At the vdW-DF-C09 level, the point defect V_Zr^{×} in TiZrO4 (I41md, tetragonal) (periodic cell with 36 atoms) (remark: doubtful: the moment doesn't fit the electron count, so bands are partly filled on this k-mesh) shows a net spin moment of the cell of 3.774 μB and a largest spin moment on one atom of 0.874 μB.

According to DFT (PBEsol), the point defect Cu_i^{×} in AgCsO (I4/mmm, tetragonal) (periodic cell with 36 atoms) has a net spin moment of the cell of 1 μB and a largest spin moment on one atom of 0.181 μB.

According to DFT (r2SCAN), the point defect P_O (next to 1 Sn) in SnMnSr4O8 (P4/mmm, tetragonal) (substitution level 1/16) (remark: not the ground state) has a net spin moment of the cell of 5 μB and a largest spin moment on one atom of 2.710 μB.

According to LDA+U, Cu2As2ClF9 (P1, triclinic) (near pair) (remark: not the ground state) has a net spin moment of the cell of 4 μB and a largest spin moment on one atom of 0.774 μB.

At the SOGGA level, Al substituting for Ni (next to 1 Mn and 7 Zn) in MnNi3Zn2 (P-3m1) (1 in 18) (remark: doubtful) shows a net spin moment of the cell of 25.28 μB.

At the DFT (r2SCAN) level, N substituting for O (next to 3 Ga) in ZnGa2GeO6 (P-3m1) (1 in 24) shows a net spin moment of the cell of 1 μB and a largest spin moment on one atom of 0.215 μB.

At the SOGGA level, the point defect Co_Pt (site 3 of 4) in In2Pt9W (P4/mmm, tetragonal) (substitution level 1/18) (remark: doubtful) shows a net spin moment of the cell of 1.319 μB.

At the DFT (PBEsol) level, the point defect Cu_i^{×} in VZrSi2O7 (C2, monoclinic) (periodic cell with 33 atoms) shows a net spin moment of the cell of 7.999 μB and a largest spin moment on one atom of 2.485 μB.